{"formula": "diamond cubic silicon", "sg": "Fd-3m", "case": "nearest-neighbor Cr_{i}–In_{Si} pair, in its lowest form at each charge", "xc": "HSE06", "defect level E(+1/0) − Ev, hydrostatic strain with ΔV/V₀ = -1.5% [eV]": 0.349, "defect level E(+1/0) − Ev, hydrostatic strain with ΔV/V₀ = +1.5% [eV]": 0.342, "(+1/0) transition level above the valence band maximum under -2% biaxial (001) in-plane strain, for the lowest-energy orientation [eV]": 0.346, "(+1/0) transition level above the valence band maximum under +2% biaxial (001) in-plane strain, for the lowest-energy orientation [eV]": 0.242, "CTL (+1/0) from the valence band edge at -1% strain, [110] uniaxial loading, most favourable orientation [eV]": 0.314, "CTL (+1/0) from the valence band edge at +1% strain, [110] uniaxial loading, most favourable orientation [eV]": 0.324}
{"formula": "wurtzite gallium(III) nitride", "sg": "P6_3mc", "case": "nearest-neighbor Mg_{Ga}–B_{Ga} pair, in its lowest form at each charge", "xc": "HSE06", "remark": "not checked against measurements", "defect level E(0/-1) − Ev, hydrostatic strain with ΔV/V₀ = -1.5% [eV]": 0.513, "defect level E(0/-1) − Ev, hydrostatic strain with ΔV/V₀ = +1.5% [eV]": 0.766, "(0/-1) charge transition level above the VBM at -2% biaxial strain in the (001) plane [eV]": 0.237, "(0/-1) charge transition level above the VBM at +2% biaxial strain in the (001) plane [eV]": 0.935, "CTL (0/-1) from the valence band edge at -1% strain, [100] uniaxial loading, most favourable orientation [eV]": 0.559, "CTL (0/-1) from the valence band edge at +1% strain, [100] uniaxial loading, most favourable orientation [eV]": 0.689}
{"formula": "sphalerite (zinc sulphide)", "case": "nearest-neighbor V_{S}–Na_{Zn} pair, in its lowest form at each charge", "xc": "HSE06", "remark": "not checked against measurements", "defect level E(+1/-1) − Ev, hydrostatic strain with ΔV/V₀ = -1.5% [eV]": 1.953, "defect level E(+1/-1) − Ev, hydrostatic strain with ΔV/V₀ = +1.5% [eV]": 2.190, "(+1/-1) transition level above the valence band maximum under -2% biaxial (001) in-plane strain, for the lowest-energy orientation [eV]": 1.890, "(+1/-1) transition level above the valence band maximum under +2% biaxial (001) in-plane strain, for the lowest-energy orientation [eV]": 2.110, "CTL (+1/-1) from the valence band edge at -1% strain, [110] uniaxial loading, most favourable orientation [eV]": 1.992, "CTL (+1/-1) from the valence band edge at +1% strain, [110] uniaxial loading, most favourable orientation [eV]": 2.077}
{"formula": "zinc-blende aluminum arsenide", "sg": "F-43m", "case": "nearest-neighbor Be_{Al}–Be_{Al} pair, in its lowest form at each charge", "xc": "HSE06", "remark": "the pair may not be bound; not checked against measurements", "defect level E(-1/-2) − Ev, hydrostatic strain with ΔV/V₀ = -1.5% [eV]": 0.420, "defect level E(-1/-2) − Ev, hydrostatic strain with ΔV/V₀ = +1.5% [eV]": 0.432, "(-1/-2) transition level above the valence band maximum under -2% biaxial (001) in-plane strain, for the lowest-energy orientation [eV]": 0.423, "CTL (-1/-2) from the valence band edge at -1% strain, [110] uniaxial loading, most favourable orientation [eV]": 0.401, "CTL (-1/-2) from the valence band edge at +1% strain, [110] uniaxial loading, most favourable orientation [eV]": 0.407}
{"formula": "cubic yttria", "case": "nearest-neighbor Zr_{Y}–Ge_{Y} pair, in its lowest form at each charge", "xc": "HSE06", "remark": "the supercell may bias an open shell's anisotropy; its two charges lie on unlike sites or axes; not checked against measurements", "defect level E(0/-1) − Ev, hydrostatic strain with ΔV/V₀ = -1.5% [eV]": 4.905, "defect level E(0/-1) − Ev, hydrostatic strain with ΔV/V₀ = +1.5% [eV]": 4.781, "(0/-1) transition level above the valence band maximum under -2% biaxial (001) in-plane strain, for the lowest-energy orientation [eV]": 4.877, "(0/-1) transition level above the valence band maximum under +2% biaxial (001) in-plane strain, for the lowest-energy orientation [eV]": 4.712, "CTL (0/-1) from the valence band edge at -1% strain, [110] uniaxial loading, most favourable orientation [eV]": 4.839, "CTL (0/-1) from the valence band edge at +1% strain, [110] uniaxial loading, most favourable orientation [eV]": 4.804}
{"formula": "α-quartz silicon dioxide", "case": "nearest-neighbor Mg_{Si}–C_{Si} pair, in its lowest form at each charge", "xc": "HSE06", "remark": "the supercell may bias an open shell's anisotropy; depends on the cell's size; not checked against measurements", "defect level E(0/-1) − Ev, hydrostatic strain with ΔV/V₀ = -1.5% [eV]": 2.408, "defect level E(0/-1) − Ev, hydrostatic strain with ΔV/V₀ = +1.5% [eV]": 2.300, "(0/-1) charge transition level above the VBM at -2% biaxial strain in the (001) plane [eV]": 2.334, "(0/-1) charge transition level above the VBM at +2% biaxial strain in the (001) plane [eV]": 2.416, "CTL (0/-1) from the valence band edge at -1% strain, [100] uniaxial loading, most favourable orientation [eV]": 2.338, "CTL (0/-1) from the valence band edge at +1% strain, [100] uniaxial loading, most favourable orientation [eV]": 2.348}
{"formula": "4H-silicon carbide", "sg": "P6_3mc", "case": "nearest-neighbor Ti_{Si}–S_{C} pair, in its lowest form at each charge", "xc": "HSE06", "remark": "not checked against measurements", "defect level E(+1/0) − Ev, hydrostatic strain with ΔV/V₀ = -1.5% [eV]": 2.743, "defect level E(+1/0) − Ev, hydrostatic strain with ΔV/V₀ = +1.5% [eV]": 2.706, "(+1/0) charge transition level above the VBM at -2% biaxial strain in the (001) plane [eV]": 2.599, "(+1/0) charge transition level above the VBM at +2% biaxial strain in the (001) plane [eV]": 2.637, "CTL (+1/0) from the valence band edge at -1% strain, [100] uniaxial loading, most favourable orientation [eV]": 2.662, "CTL (+1/0) from the valence band edge at +1% strain, [100] uniaxial loading, most favourable orientation [eV]": 2.702}
{"formula": "rhombohedral LaAlO3", "sg": "R-3c", "case": "Mg on Al's site next to Sr on La's site, in its lowest form at each charge", "xc": "HSE06", "remark": "rough, as the host's stress is far from linear; the pair may not be bound; not checked against measurements", "defect level E(0/-2) − Ev, hydrostatic strain with ΔV/V₀ = -1.5% [eV]": 0.498, "defect level E(0/-2) − Ev, hydrostatic strain with ΔV/V₀ = +1.5% [eV]": 0.576, "(0/-2) charge transition level above the VBM at +2% biaxial strain in the (001) plane [eV]": 0.605, "CTL (0/-2) from the valence band edge at -1% strain, [100] uniaxial loading, most favourable orientation [eV]": 0.443, "CTL (0/-2) from the valence band edge at +1% strain, [100] uniaxial loading, most favourable orientation [eV]": 0.510}